compound & symmetry & functional & mean electron effective mass [electron masses] \\
\hline
Ca3GaP3 & Cmce & DFT (r2SCAN) & 0.54 \\
TlInCr2O8 & C2/m & DFT (r2SCAN) & 2.90 \\
InGaS2 & C2/c & r2SCAN+rVV10 & 0.29 \\
Na4WO5 & P-1 & DFT (r2SCAN) & 4.50 \\
Cs2PtI4 & I4/mmm & r2SCAN+rVV10 & 0.71 \\
C12H12CdI2N2 & C2/c & r2SCAN+rVV10 & 6.10 \\
C12H16N2OS & P-1 & r2SCAN+rVV10 & 4.40 \\
La3EuZr4O14 & R-3m & DFT (r2SCAN) & 19.00 \\
In2VF4 & I4/mmm & r2SCAN+U & 0.47 \\
CsTbMgTe3 & Cmcm & r2SCAN+rVV10 & 0.52 \\
SrAl2As2O7 & R32 & DFT (r2SCAN) & 1.40 \\
C16H32N2O9 & C2 & r2SCAN+rVV10 & 3.10 \\